amorphous In-Ga-Zn-O (In:Ga:Zn = 1:1:4), Zn atom (bonded to 4 O; 3.69 Å from the defect) at an O vacancy holding two H (charge +2; as one H on metal and a hydroxyl; the missing O was bonded to 1 Ga and 2 Zn; nearest metals Ga at 1.8 Å, Zn at 1.9 Å, Zn at 2.9 Å, Ga at 3.3 Å and Zn at 3.4 Å) by LAK on r²SCAN geometries (remark: such values missed their lab check; a learned potential made the glass; the sign means little, as η is near 1) => C_Q (e²qQ/h) of ⁶⁷Zn 17.9 MHz
amorphous In-Zn oxide (In:Zn = 1:3), Zn atom (bonded to 4 O; 2.92 Å from the defect) at an O vacancy (charge +2; the missing O was bonded to 2 In and 1 Zn; nearest metals In at 2.3 Å, Zn at 2.3 Å, In at 2.7 Å, Zn at 2.8 Å and Zn at 2.9 Å) by r²SCAN (remark: such values missed their lab check; a learned potential made the glass) => C_Q (e²qQ/h) of ⁶⁷Zn -23.2 MHz, asymmetry parameter η of the electric field gradient tensor 0.66
glassy InGaZnO4, Zn atom (neighbours O at 1.92, 1.98 and 2.14 Å; H at 1.64 Å; nearest metal Zn at 2.72 Å; 1.64 Å from the defect) at an O vacancy holding one H (charge -1; as H on metal; the missing O was bonded to 2 In, 1 Ga and 1 Zn; nearest metals In at 1.6 Å, In at 2.0 Å, Zn at 2.2 Å, Ga at 3.3 Å and Ga at 3.4 Å) by HSE06 on r²SCAN geometries (remark: such values missed their lab check; a learned potential made the glass; metals trap two of the electrons, and in HSE06 such forms are almost never as stable as charge +1; the sign means little, as η is near 1) => C_Q (e²qQ/h) of ⁶⁷Zn 23.4 MHz, asymmetry parameter η of the electric field gradient tensor 0.95
amorphous In-Ga-Zn-O (In:Ga:Zn = 1:3:6), Zn atom (bonded to 4 O; 3.54 Å from the defect) at an O vacancy holding two H (charge 0; as two H on metals; the missing O was bonded to 1 In, 1 Ga and 1 Zn; nearest metals Ga at 2.2 Å, Zn at 2.2 Å, In at 2.3 Å, Zn at 3.3 Å and Zn at 3.5 Å) by r²SCAN (remark: such values missed their lab check; a learned potential made the glass) => C_Q (e²qQ/h) of ⁶⁷Zn 22.5 MHz, asymmetry parameter η of the electric field gradient tensor 0.68